Computed values

[r2SCAN+SOC] IrSi (iridium monosilicide) (P21/c), (010) face, thickness t = 6.8 Å (remark: doubtful: it includes the strain energy of another functional's geometry): surface formation energy = 2.1 J/m^2
[SevenNet-0 (machine-learned potential)] Ti2C (P-3m1), (10-10) surface, 10.5 Å film: surface formation energy = 2.6 J/m^2
[r2SCAN+rVV10] Cu4Mn3Ge2 (10-10) surface (P-62m), thickness t = 6.0 Å (remark: doubtful: it includes the strain energy of another functional's geometry): surface formation energy = 1.5 J/m^2
[PBEsol] Zn2PtTi5 (100) surface (I4/mmm), thickness t = 9.5 Å: surface formation energy = 2.0 J/m^2
[PBEsol] Al2Y6O (111) surface (Fm-3m), thickness t = 21.8 Å: surface formation energy = 1.2 J/m^2
[r2SCAN+rVV10] Ni2PtCoSi5 (11-20) surface (P3m1), thickness t = 7.5 Å: surface formation energy = 1.8 J/m^2
[PBEsol] In4Sr2Ba3 (10-11) surface (P-3m1), thickness t = 9.2 Å: surface formation energy = 0.6 J/m^2
[PET-OMat-S (machine-learned potential)] RuTi3 (110) surface (Fm-3m), thickness t = 8.8 Å: surface formation energy = 1.7 J/m^2
[PBEsol] NpSi (001) surface (Cmcm), thickness t = 10.2 Å: surface formation energy = 1.7 J/m^2
[SevenNet-l3i5 (machine-learned potential)] PdCo4Mn (110) surface (P2/m), thickness t = 4.4 Å: surface formation energy = 1.6 J/m^2
[LDA] Zn2SeTe (Cm), (010) surface, 10.4 Å film (remark: doubtful: it includes the strain energy of another functional's geometry): surface formation energy = 0.4 J/m^2
[HSE06] Zn2CaRb2Se4 (010) surface (C2/m), thickness t = 4.1 Å: surface formation energy = 0.3 J/m^2